formula; case; functional; remark; In 1s XPS binding energy shift (initial-state approximation) referenced to the mean of all In sites in the defect-free film [eV]; In 1s binding energy shift in the initial-state approximation, relative to the same atom without the defect [eV]
amorphous In-Ga oxide (In:Ga = 2:1); "In atom (bonded to 6 O; to 5 O without the defect; 2.71 Å from the defect) at interstitial H (charge +1; as a hydroxyl; nearest metals In at 2.5 Å, In at 2.6 Å, In at 2.7 Å, In at 2.7 Å and Ga at 3.2 Å)"; r2SCAN; "not checked against measurements; a learned potential made the glass; without the cell's charged background, about 0.2 eV higher per unit of positive charge; with the core hole its sign may differ"; -0.19; -0.03
amorphous indium zinc oxide with an atomic In:Zn ratio of 2:1; "In atom (bonded to 5 O; 2.64 Å from the defect) at interstitial H (charge +1; as a hydroxyl; nearest metals In at 2.6 Å, In at 2.6 Å, In at 2.7 Å, Zn at 2.8 Å and Zn at 2.9 Å)"; r2SCAN; "not checked against measurements; a learned potential made the glass; without the cell's charged background, about 0.2 eV higher per unit of positive charge; with the core hole its sign may differ"; 0.20; 0.43
amorphous indium zinc oxide with an atomic In:Zn ratio of 5:1; "In atom (bonded to 5 O; to 6 O without the defect; 2.50 Å from the defect) at interstitial H (charge -1; as a hydroxyl; nearest metals In at 2.5 Å, In at 2.5 Å, In at 2.6 Å, In at 2.9 Å and In at 2.9 Å)"; r2SCAN; "not checked against measurements; a learned potential made the glass; the structure isn't a minimum in HSE06; it may ionize in a larger cell; metals trap two of the electrons, and in HSE06 such forms are almost never as stable as charge +1; includes a lasting rearrangement of the glass; without the cell's charged background, about 0.2 eV higher per unit of positive charge; with the core hole its sign may differ"; -0.15; -0.02
amorphous In-Ga-Zn oxide (In:Ga:Zn = 4:1:1); "In atom (bonded to 6 O; 2.98 Å from the defect) at interstitial H (charge +1; as a hydroxyl; nearest metals In at 2.5 Å, In at 2.5 Å, In at 2.8 Å, In at 3.0 Å and In at 3.3 Å)"; r2SCAN; "not checked against measurements; a learned potential made the glass; without the cell's charged background, about 0.2 eV higher per unit of positive charge; with the core hole its sign may differ"; -0.65; 0.00
a-In–Ga–Zn–O with cation ratio In:Ga:Zn = 3:2:1; "In atom (bonded to 4 O and 1 H; to 4 O without the defect; 2.13 Å from the defect) at interstitial H (charge -1; as H on metal; nearest metals Ga at 1.7 Å, In at 2.1 Å, In at 2.1 Å, In at 2.9 Å and Ga at 3.2 Å)"; r2SCAN; "not checked against measurements; a learned potential made the glass; usually not the lowest form at this charge; without the cell's charged background, about 0.2 eV higher per unit of positive charge; with the core hole its sign may differ"; 0.41; -0.02
amorphous form of In₂O₃; "In atom (bonded to 6 O; 3.31 Å from the defect) at interstitial H (charge -1; as a hydroxyl; nearest metals In at 2.5 Å, In at 2.6 Å, In at 2.8 Å, In at 2.9 Å and In at 3.3 Å)"; r2SCAN; "not checked against measurements; a learned potential made the glass; it may ionize in a larger cell; metals trap two of the electrons, and in HSE06 such forms are almost never as stable as charge +1; without the cell's charged background, about 0.2 eV higher per unit of positive charge; with the core hole its sign may differ"; -0.32; -0.16
amorphous indium gallium oxide with an atomic In:Ga ratio of 1:1; "In atom (neighbours O at 2.03, 2.04, 2.06 and 2.11 Å; nearest metal In at 3.24 Å; 2.44 Å from the defect) at an O vacancy (charge +2; the missing O was bonded to 1 In and 2 Ga; nearest metals In at 2.4 Å, Ga at 2.9 Å, In at 3.3 Å, Ga at 3.4 Å and Ga at 3.5 Å)"; r2SCAN; "not checked against measurements; a learned potential made the glass; includes a lasting rearrangement of the glass; without the cell's charged background, about 0.2 eV higher per unit of positive charge; with the core hole its sign may differ"; 0.33; 0.55
a-In–Ga–Zn–O with cation ratio In:Ga:Zn = 2:1:3; "In atom (with a share of the trapped electrons; neighbours O at 2.20, 2.23, 2.26 and 2.45 Å; nearest metal Zn at 2.65 Å; 3.23 Å from the defect) at interstitial H (charge -1; as a hydroxyl; nearest metals Zn at 2.5 Å, Zn at 2.6 Å, In at 2.8 Å, Ga at 3.0 Å and In at 3.2 Å)"; r2SCAN; "not checked against measurements; a learned potential made the glass; it may ionize in a larger cell; metals trap two of the electrons, and in HSE06 such forms are almost never as stable as charge +1; includes a lasting rearrangement of the glass; without the cell's charged background, about 0.2 eV higher per unit of positive charge; with the core hole its sign may differ"; 0.11; 0.01